Computed values

AlRu₄Zr₃ (No. 166) was studied in r2SCAN, where its elastic constant C11 equals 318 GPa, its elastic constant C12 equals 133 GPa, its elastic constant C13 equals 148 GPa, its elastic constant C33 equals 309 GPa, its elastic constant C44 equals 104 GPa and its elastic constant C14 equals 18.8 GPa.
Mo₆WTa₅ (No. 71) was studied in r2SCAN, where its elastic constant C44 equals 76.7 GPa, its elastic constant C55 equals 132 GPa and its elastic constant C66 equals 76.1 GPa.
AuAg₂Mg₃ (No. 164) was studied in r2SCAN, where its elastic constant C11 equals 138 GPa, its elastic constant C12 equals 54.7 GPa, its elastic constant C13 equals 40.5 GPa, its elastic constant C33 equals 154 GPa, its elastic constant C44 equals 27.6 GPa and its elastic constant C14 equals -19.4 GPa.
Ga₃Sc₂ (No. 43) was studied in r2SCAN, where its elastic constant C44 equals 58.8 GPa, its elastic constant C55 equals 59.8 GPa and its elastic constant C66 equals 41.4 GPa.